Calculated properties

formula & symmetry & theory & result \\
\hline
PdTeO3 & P21/m & r2SCAN+rVV10 & exfoliation energy (E_exf) 47.5 meV/Å^2; exfoliation energy 115 meV per atom; monolayer IP 4.78 eV \\
CrTaSe5 & P21/m & r2SCAN+rVV10 & exfoliation energy (E_exf) 27.7 meV/Å^2; exfoliation energy 73 meV per atom; monolayer DOS at E_F 0.23 per eV per atom; monolayer band overlap 0.30 eV; monolayer WF 4.85 eV \\
Ru2TeSe3 & Pm & r2SCAN+rVV10 & exfoliation energy (E_exf) 24.0 meV/Å^2; exfoliation energy 86 meV per atom; vacuum level difference between the two sides of the monolayer 0.34 eV \\
La6TeBr8 & R-3 & r2SCAN+rVV10 & exfoliation energy (E_exf) 13.4 meV/Å^2; exfoliation energy 43 meV per atom; monolayer DOS at E_F 0.48 per eV per atom; monolayer WF 3.77 eV; monolayer thickness excluding van der Waals radii 7.16 angstrom \\
AuRhCl4 & C2/c & r2SCAN+rVV10 & exfoliation energy (E_exf) 10.6 meV/Å^2; exfoliation energy 35 meV per atom; interlayer binding energy for an energetically more favourable stacking 21.3 meV/Å^2 \\
ScIBr2 & C2/m & r2SCAN+rVV10 & exfoliation energy (E_exf) 11.7 meV/Å^2; exfoliation energy 60 meV per atom; monolayer IP 7.06 eV \\
CrTeSe & P21/m & r2SCAN+rVV10 & exfoliation energy (E_exf) 24.8 meV/Å^2; exfoliation energy 98 meV per atom; E_exf (unrelaxed layer) 33.5 meV/Å^2; monolayer DOS at E_F 0.39 per eV per atom; monolayer WF 5.56 eV \\
LaVSe4 & P-1 & r2SCAN+rVV10 & exfoliation energy (E_exf) 16.3 meV/Å^2; exfoliation energy 66 meV per atom; monolayer IP 6.34 eV; electron affinity of the monolayer 5.05 eV \\